Calculated properties

Crystal & Case & Functional & Remark & ¹⁷O quadrupole coupling constant (C_Q) [MHz] \\
\hline
amorphous InGaZnO4 (cooled at 270 K/ps) & O atom (bonded to 2 In, 1 Ga and 1 Zn at 1.88 to 2.21 Å), defect-free, quenched sample 8 & r2SCAN with semicore states & such values missed their lab check; a learned potential made the glass & -3.31 \\
amorphous Ga-Zn-O with Ga:Zn = 1:2 & O atom (bonded to 2 Ga and 1 Zn; 3.08 Å from the defect) at an O vacancy holding one H (charge +1; as H on metal; the missing O was bonded to 2 Ga and 1 Zn; nearest metals Ga at 1.7 Å, Zn at 2.9 Å, Ga at 3.0 Å, Zn at 3.4 Å and Zn at 3.4 Å) & HSE06 on r2SCAN geometries & such values missed their lab check; a learned potential made the glass & -3.76 \\